## Si(111) surface with each outermost Si atom capped by one H atom, surface Si atom (bonded to 3 Si, and to O of the adsorbate; 0.6 Å below the adsorbate-free surface's top heavy atom) beside reacted N2O (split into N2 (with no bond to the surface) and O (on Si)), surface coverage 0.87 nm⁻²
HSE06 ΔSCF on r2SCAN+rVV10 geometries results
remark: other products may be lower
Si 2p3/2 binding energy (referenced to the vacuum level of the adsorbate-free surface, calibrated to one measured line): 104.79 eV
Si 2p3/2 CLS relative to the substrate component: 0.73 eV

## dried amorphous SiO2, with strained, exposed Si and 1.4 free OH per nm², surface Si atom (bonded to 3 O, and to Cl of the adsorbate; 1.5 Å below the adsorbate-free surface's top heavy atom) beside reacted BCl3 (split into BCl2 (on O) and Cl (on Si)), coverage 0.69 per nm²
HSE06 ΔSCF on r2SCAN+rVV10 geometries results
remark: its lab check passed, but had no case like this; one small patch, and a learned potential made the glass; the surface is metastable, as it has a lower form; other products may be lower
Si 2p3/2 binding energy (referenced to the vacuum level of the adsorbate-free surface, calibrated to one measured line): 109.22 eV
Si 2p3/2 CLS relative to the substrate component: 0.37 eV